First-principles data

w-AlN, (Be_Al + Mg_Al) complex, charge -1, spin 1/2, about Cs symmetry, nucleus: Al with 4 N at 1.87 to 1.92 Å, 2.79 Å from the atom with the most spin | DD-PBE0 on HSE06 geometries (remark: the isotropic part lacks core polarization) | ²⁷Al Fermi contact coupling A_iso: 3.00 MHz | b(²⁷Al) = (A_∥ − A_iso)/2: 0.36 MHz
alpha-Al2O3 in R-3c, Hf on Al's site next to interstitial H, charge -1, spin 1/2, about C1 symmetry, nucleus: Al with 6 O at 1.83 to 2.00 Å, 2.89 Å from the atom with the most spin | PBEsol on HSE06 geometries (remark: the isotropic part lacks core polarization) | ²⁷Al Fermi contact coupling A_iso: 43.5 MHz | b(²⁷Al) = (A_∥ − A_iso)/2: 0.41 MHz